crystal & symmetry & system & theory & remark & result & measured \\
\hline
monoclinic CdAl$_{2}$O$_{4}$ (cadmium aluminate) & P2$_{1}$/m & - & AM05 & - & calculated band gap 2.56 eV & - \\
Ta3Nb2Rh & P4/mmm & +0.75% biaxial strain in the (001) plane & MACE-MPA-0 (machine-learned potential) & - & volume 17.7 Å³/atom & - \\
orthorhombic Al$_{2}$NiPd$_{6}$ & Fmmm & - & OFR2 & - & density of states within about 0.2 eV of the Fermi level 0.607 states/eV per atom & - \\
orthorhombic PdSr$_{2}$CaO$_{5}$ & Immm & at the lattice parameters of BaSr$_{2}$PdO$_{5}$ & PBEsol+DMFT & - & largest lasting moment of a d shell in the paramagnet 0.000 μB; largest instantaneous moment of a d shell 1.103 μB & - \\
tetragonal CoPtSr$_{2}$Si$_{2}$ & P-4m2 & +0.8% biaxial strain parallel to (001) & DFT-r2SCAN & - & strain normal to the (001) plane -1.175 % & - \\
monoclinic K$_{2}$Ge$_{2}$H$_{4}$ICl & Pm & - & SevenNet-l3i5+D3(BJ) (machine-learned potential) & doubtful: it relaxed to a cell whose proportions differ from the given one's by over 8% & shear modulus (Hill average) 4.70 GPa; Young's modulus (Hill average) 12.66 GPa; Poisson's ratio (Hill average) 0.347; longitudinal speed of sound in a polycrystal 2.660 km/s; transverse speed of sound in a polycrystal 1.287 km/s; elastic Debye temperature 151.8 K & - \\
wurtzite cadmium sulfide & - & uniaxial [1-100] strain of +1%, laterally clamped & DFT-HSE06 & - & mean electron effective mass 0.17 m_e & unstrained CdS (wurtzite, P63mc): electron mass 0.21 m_e (300 K) \\
orthorhombic Al$_{3}$Ga$_{4}$P$_{2}$As$_{5}$ & Imm2 & - & DFT-HSE06 & - & calculated band gap 2.08 eV & - \\